First-principles data

With PBEsol on HSE06 geometries, we obtain for Si on In's site next to interstitial H in zinc-blende InP in F-43m (charge +1, spin 1/2, about C3v symmetry, nucleus: P with 4 In at 2.55 to 2.56 Å, 8.67 Å from the atom with the most spin, mean of 3 alike) (remark: this charge is never the stable one; the isotropic part lacks core polarization; in a test radical the isotropic part was over 25% off the all-electron value) an isotropic ³¹P hyperfine coupling constant of 34.9 MHz and an anisotropic part of the ³¹P hyperfine tensor, (A∥ − a_iso)/2 of 5.28 MHz. With PBEsol on HSE06 geometries, we obtain for the phosphorus-zirconium pair (P(Si)–Zr(Si)) in alpha-quartz silicon(IV) oxide in #154 (charge 0, spin 1/2, about C1 symmetry, nucleus: P with 4 O at 1.58 to 1.73 Å, part of the defect and with the most spin) (remark: this charge is never the stable one; the isotropic part lacks core polarization; in a test radical the isotropic part was over 25% off the all-electron value) an isotropic ³¹P hyperfine coupling constant of 3179 MHz and an anisotropic part of the ³¹P hyperfine tensor, (A∥ − a_iso)/2 of 133 MHz. With PBEsol on HSE06 geometries, we obtain for the magnesium-vacancy pair (Mg(Ga)–V(P)) in 3C-gallium monophosphide (charge +1, spin 1/2, about C3v symmetry, nucleus: P with 3 Ga at 2.32 to 2.35 Å and 1 Mg at 2.46 Å, 4.65 Å from the atom with the most spin, mean of 3 alike) (remark: this charge is never the stable one; the isotropic part lacks core polarization; in a test radical the isotropic part was over 25% off the all-electron value) an isotropic ³¹P hyperfine coupling constant of 1.55 MHz and an anisotropic part of the ³¹P hyperfine tensor, (A∥ − a_iso)/2 of 4.30 MHz. Calculations on the nitrogen-phosphorus pair (N(O)–P(Si)) in tetragonal ZrSiO4 (zirconium(IV) silicate) in #141 (charge +1, spin 1/2, about Cs symmetry, nucleus: P with 3 O at 1.54 Å and 1 N at 1.63 Å, part of the defect, 1.63 Å from the atom with the most spin) with r2SCAN on HSE06 geometries (remark: the isotropic part lacks core polarization) yield an isotropic ³¹P hyperfine coupling constant of -82.9 MHz and an anisotropic part of the ³¹P hyperfine tensor, (A∥ − a_iso)/2 of -2.01 MHz.